Simulation summary

[r²SCAN] Mg14NbSn in Amm2, No. 38: net magnetization = 0.00 μ_B/atom
[r²SCAN] Ti3Co2Au3 in P-62m, No. 189: net magnetization = 0.01 μ_B/atom
[r²SCAN] Ti12Al3Sb in Pmmm, No. 47: net magnetization = 0.84 μ_B/atom
[r²SCAN] Ba3Sr2 in R-3m, No. 166: net magnetization = 0.00 μ_B/atom